{"formula": "Co-Pt-Pd compound Co₂PtPd₈", "sg": "C2/m, No. 12", "xc": "r2SCAN", "mass per unit volume [g cm⁻³]": 12.13, "mean nearest-neighbour (NN) spacing [Å]": 2.663, "a-axis lattice constant [Å]": 13.96, "unit-cell edge length b [Å]": 3.876, "lattice parameter c [Å]": 6.103, "conventional-cell β [degrees]": 105.2}
{"formula": "zircon-type lutetium orthovanadate", "sg": "I4₁/amd, No. 141", "xc": "mBJ", "electron effective mass m* [m0]": 1.66}
{"formula": "MgZnMo2N4", "sg": "P-3m1", "xc": "PBEsol", "elastic Debye temperature θD [K]": 653.5}
{"formula": "Ta-Pt-Sn compound TaPt₆Sn", "sg": "P4/mmm, No. 123", "case": "-4.5% biaxial strain in the (001) plane, other dimensions held", "xc": "LDA", "N(E) within ~0.2 eV of EF [states/eV per atom]": 0.573}
{"formula": "Mo-Co-Pd compound MoCoPd₂", "sg": "P4/mmm, No. 123", "xc": "PBEsol", "mass per unit volume [g cm⁻³]": 11.25, "mean nearest-neighbour (NN) spacing [Å]": 2.637, "a-axis lattice constant [Å]": 3.729, "lattice parameter c [Å]": 3.903, "mean distance d_avg of the 12 nearest atoms from the Pd site [Å]": 2.678}
{"formula": "Nb-Mo compound Nb₁₀Mo", "sg": "C2/m, No. 12", "xc": "PET-OMat-S (machine-learned potential)", "G_Hill [GPa]": 11.98, "Hill-averaged Young's modulus [GPa]": 35.13, "isotropic Poisson ratio (VRH)": 0.467, "speed of sound (longitudinal, polycrystalline) [km/s]": 4.726, "S-wave velocity of the polycrystalline material [km/s]": 1.181, "elastic Debye temperature θD [K]": 153.1}
{"formula": "nitrogen", "sg": "P6₃/mmc, No. 194", "case": "+1% biaxial strain in the (0001) plane", "xc": "LDA", "average volume per atom [Å3/atom]": 17.8}
{"formula": "copper gold telluride (Cu₂AuTe₆)", "sg": "P-31m, No. 162", "xc": "PET-OMat-S (machine-learned potential)", "heat of formation [eV atom⁻¹]": -0.03}